DFT results

interfacial diffusion of Hf at the Cu(111)/TaN(0001) coincidence interface with Ta-terminated WC-type TaN, 4:3 coincidence cell, rotation angle 30°, TaN strained by -0.6% and -0.6%
functional: RPBE
remark: the same calculation in r2SCAN missed its lab check; an idealized interface
ΔE<sub>seg</sub> (reference: most stable solute site in bulk Cu, negative = segregation favored): -0.27 eV

a-InZnO (In:Zn = 2:1), O atom (bonded to 4 In; 3.10 Å from the defect) at interstitial H (charge +1; as a hydroxyl; nearest metals Zn at 2.4 Å, In at 2.5 Å, Zn at 2.5 Å, In at 2.9 Å and Zn at 3.1 Å)
functional: LAK on r²SCAN geometries
remark: such values missed their lab check; a learned potential made the glass
¹⁷O C_Q: -0.97 MHz

short-circuited Ru(0001)/wurtzite Al<sub>0.67</sub>Sc<sub>0.33</sub>N(0001)/Ru(0001) capacitor, 8 cation planes thick, ordered alloy with zigzag chains of the rarer cation, hcp Ru strained to fit the film, abrupt single-domain model, with 1/3 N added for each outermost cation at its top interface, polarized away from the top interface
functional: TASK on r²SCAN+rVV10 geometries
remark: not checked against measurements
Δ(E<sub>CBM</sub> − E<sub>F</sub>) at the top interface relative to the stoichiometric termination: 0.63 eV

bare TiN(100), one impact of a neutral 35 eV Ar atom, incident along the normal, on a line that passes 1.08 Å from N at the top and 1.12 Å from Ti 0.2 Å below the top, slab at 0 K, at the moment of the greatest force on the projectile
functional: PBEsol on r²SCAN geometries
remark: not checked against measurements; one trajectory, not a mean
potential energy V (zero for the slab at rest with the projectile far away): 16.81 eV

4H-silicon carbide, pair made of Si-site As and C-site P (AsSi–PC), at the hexagonal C site and the quasi-cubic Si site, total magnetic moment 0 μB (charge +2) and 1 μB (charge +1), metastable state of charge +2
functional: r²SCAN
remark: the same atoms are lower as another defect; one charge is never the lowest (negative U); the pair isn't bound at some charges; such values missed their lab check
reorganization energy in charge state +2, from the optimized geometry of charge state +1: 0.71 eV
S<sub>HR</sub> in charge state +2, from the geometry of charge state +1: 19
effective phonon frequency ħΩ for charge state +2 in the +2/+1 configuration coordinate diagram: 34 meV
effective phonon frequency ħΩ for charge state +1 in the +2/+1 configuration coordinate diagram: 28 meV
PL FWHM (0 K, hole capture, initial charge +1): 0.42 eV

aluminum (Fm-3m), interstitial N paired with Mo substituting for Al, 108-site cell, d<sub>pair</sub> = 3.50 Å, 2 host neighbors in common, CN(N–Al) = 4
functional: PBEsol on rescaled r²SCAN geometries
remark: not checked against measurements; the interaction reaches far, so further shells and periodic images may matter; may not be converged with the k-mesh
binding energy (positive for attraction): -0.112 eV

silicon, pair made of In at a substitutional site and a Ni interstitial (In<sub>Si</sub>–Ni<sub>i</sub>), minimum-energy configuration at every charge state
functional: r²SCAN
P<sub>min</sub> (q = 0), lowest principal value of the elastic dipole tensor P<sub>ij</sub> (P > 0 for expansion): 4.1 eV
intermediate eigenvalue of the elastic dipole tensor in charge state 0 (positive for lattice expansion): 12.0 eV
largest principal value of the elastic dipole tensor in charge state 0 (positive for lattice expansion): 14.4 eV

H-containing amorphous SiOCN (11 at.% H, simulated as Si<sub>40</sub>O<sub>40</sub>N<sub>18</sub>C<sub>10</sub>H<sub>14</sub>), reaction Si-C + HBr → Si-Br + H-C of one molecule with one Si-C bond, at one 1.98 Å bond picked for a low transition state and for a low product, with the attacked Si bonded to 2 O, 1 N and 1 C, and the leaving C to 2 H and 2 Si at angles of 97°, 109° and 140° to the bond, before the molecule comes
functional: r²SCAN+rVV10
remark: the glass is a bond-switching model
net charge on the attacked Si by Bader partitioning: 3.04 e
partial charge (Bader) on the leaving C: -1.33 e

β-gallium oxide, pair made of Ga-site Fe and Ga-site Zn (FeGa–ZnGa), charge +2, spin 3, on the Ga site with 4 O at a mean 1.84 Å and the Ga site with 6 O at a mean 2.00 Å, about C1 symmetry, nucleus: Ga with 4 O at 1.82 to 1.87 Å, 6.59 Å from the atom with the most spin
functional: DD-PBE0 on HSE06 geometries
remark: the ground state is unsure
e²qQ/h for ⁶⁹Ga: -24.2 MHz
spin-up minus spin-down electron count in the atom's Voronoi cell: -0.006 electrons

amorphous In-Ga-Zn oxide (In:Ga:Zn = 2:3:1), O atom (bonded to 2 In and 1 Ga at 1.88 to 2.14 Å), defect-free, quenched sample 5
functional: HSE06 on r²SCAN geometries
remark: such values missed their lab check; a learned potential made the glass
¹⁷O C_Q: 5.53 MHz

wurtzite AlN (P63mc), Ir on Al's site, charge -1, spin 3/2, about C3v symmetry, nucleus: Al with 4 N at 1.85 to 1.90 Å, 3.2 Å from the atom with the most spin, mean of 3 alike
functional: PBEsol on HSE06 geometries
aluminum-27 nuclear quadrupole coupling eQV_zz/h: -2.79 MHz
spin-up minus spin-down electron count in the atom's Voronoi cell: 0.014 electrons

gaseous SeH(hmds), name: (bis(trimethylsilyl)amido)hydridoselenium
functional: ωB97X-D3(BJ)
Hirshfeld atomic charge of Se: 0.10 e
Hirshfeld charge on the terminal H atom bonded to the central Se: 0.04 e
Hirshfeld group charge of the hmds ligand: -0.14 e

Si-N bond-breaking reaction in wet etching of silicon nitride (modeled as a Si(NHSiH<sub>3</sub>)(OH)<sub>2</sub>-NHSiH<sub>3</sub> cluster) by aqueous HF<sub>2</sub>⁻ with NH<sub>4</sub>⁺, 3 additional explicit water molecules, 1 M preassociated etchant, alternative associative pathway, not the lowest path found
functional: r²SCAN-D4/SMD//B3LYP-D4
remark: this method missed its lab check; ωB97M-V's Si-N barriers are far below those from measured etch rates
Δ‡G at 25 °C (greatest increase from the reactants or any preceding local minimum): 42.5 kJ mol⁻¹

a-InZnO (In:Zn = 1:3), Zn atom (bonded to 4 O at 1.93 to 1.98 Å), pristine structure from quench run 6
functional: r²SCAN
remark: such values missed their lab check; a learned potential made the glass
⁶⁷Zn quadrupole coupling C_Q (eQV_zz/h): 15.2 MHz
electric field gradient asymmetry parameter: 0.75

monoclinic HfO<sub>2</sub>(001) hydroxylated to 7.6 bridged OH groups/nm², surface O atom (bonded to 2 Hf; 0.8 Å below the adsorbate-free surface's top heavy atom) beside reacted hexafluorobutadiene (turned into C4HF6 (with H from the slab, on Hf and O)), adsorption density 0.95 nm⁻²
functional: r²SCAN ΔSCF on r²SCAN+rVV10 geometries
remark: its lab check passed, but had no case like this; other products may be lower
O 1s core ionization energy (relative to the vacuum level of the surface with no adsorbate, calibrated using one experimental peak): 534.17 eV
ΔE<sub>B</sub>(O 1s) relative to the substrate line: -1.13 eV
O 1s initial-state shift vs. the substrate line: -1.15 eV
final-state component of the O 1s CLS (referenced to the substrate line): 0.02 eV

amorphous InGaZnO<sub>4</sub> with an amorphous SiO<sub>2</sub> overlayer, O atom (bonded to 1 Ga at 1.89 Å, 1 W at 1.90 Å and 1 In at 2.22 Å; bonded to the added W; 6.3 Å into the amorphous InGaZnO4 from the other interface) at W on Ga's site with added H (charge +3; spin moment 1 μB; 6.8 Å into the amorphous InGaZnO4 from the interface) in a stack
functional: HSE06
remark: one small model of the interface; includes a wider rearrangement of the stack; an unsure alignment
IAO-derived net atomic charge q(O) in the ground state: -0.72 e

homogeneous gas-phase protolytic reaction between Al(CH<sub>3</sub>)<sub>2</sub>F and HF producing Al(CH<sub>3</sub>)F<sub>2</sub> and CH<sub>4</sub>
functional: r²SCAN-D4//ωB97X-D3(BJ)
remark: the same calculation in ωB97M-V missed its lab check on activation energies
activation enthalpy ΔH‡ at 298 K for the singlet pathway from isolated reactants: -40.5 kJ mol⁻¹

amorphous mixed oxide of indium, gallium and zinc in the atomic proportions 1:1:2, O atom (bonded to 1 Ga and 3 Zn at 1.90 to 2.07 Å), pristine structure from quench run 8
functional: r²SCAN
remark: such values missed their lab check; a learned potential made the glass; the sign means little, as η is near 1
¹⁷O C_Q: -3.43 MHz
electric field gradient asymmetry parameter: 0.99

prereaction complex for gas-phase formation of BBr(OH)<sub>2</sub> and HBr from BBr<sub>2</sub>OH and H<sub>2</sub>O by protonolysis, spin multiplicity 1
functional: ωB97X-D3(BJ)
ΔS(298 K, 1 bar) relative to separated reactants: -119.5 J/(mol K)
overall charge on the first reactant's atoms by Hirshfeld (stockholder) partitioning: -0.11 e

corundum (alumina), Pt hopping between interstitial positions, path: the lowest for long-range travel, charge 0
functional: r²SCAN
remark: depends on the cell's size; not checked against measurements
migration barrier: 1.21 eV

cubic SrTiO<sub>3</sub> (Pm-3m) with Ta/(Ta+Ti) = 12.5% (2.1×10²¹ cm⁻³), periodically repeated neutral dopants, lattice constants fixed at the undoped r2SCAN values, no SOC
functional: TASK on r²SCAN geometries
remark: not checked against measurements; forms that distort the whole host were lower
Ta d-band center (minority spin, in the conduction band) relative to the valence band maximum: 5.90 eV
onset of the minority-spin Ta d-derived conduction-band states above the VBM: 5.57 eV
maximum energy of the minority-spin Ta d level within the conduction band above the VBM: 6.29 eV
electron filling of the minority-spin tantalum d level within the conduction band: 0.0 %
share on Ta of the minority-spin Ta d level in the conduction band: 60 %

reaction Pt(CH3)3Cp(g) + 8 N2H4(g) → Pt(s) + 8 HCN(g) + 7 H2(g) + 8 NH3(g)
functional: ωB97M-V with measured sublimation enthalpies
remark: this method missed its lab check
enthalpy of reaction at 298 K: -2.32 eV

wz-AlN:Ga,Y with 12.5% Ga and 12.5% Y as percentages of all cation sites, fully relaxed, one Al<sub>36</sub>Ga<sub>6</sub>Y<sub>6</sub>N<sub>48</sub> SQS, uniform switching through the layered hexagonal (P6_3/mmc) structure
functional: r²SCAN+rVV10
remark: not checked against measurements
polarization reversal barrier: 243.8 meV per formula unit
energy of the polarization-reversed state with respect to the starting state, for a fixed dopant arrangement: -1.8 meV per formula unit

amorphous ZrO2 on amorphous SiO2, Zr atom (bonded to 6 O at 1.94 to 2.32 Å; 3.5 Å from the defect's centre; 1.3 Å into the amorphous ZrO2 from the interface) at interstitial H (charge +1; 4.6 Å into the amorphous ZrO2 from the interface) in a stack
functional: PBEsol ΔSCF on HSE06 geometries
remark: atoms' shifts narrowly missed their lab check; one small model of the interface
defect-induced shift in the Zr 3d binding energy of the same atom: 0.21 eV
initial-state contribution to the Zr 3d core-level shift relative to the same atom without the defect: 0.22 eV
contribution of final-state screening to the zirconium 3d XPS shift compared with the same atom without the defect: -0.01 eV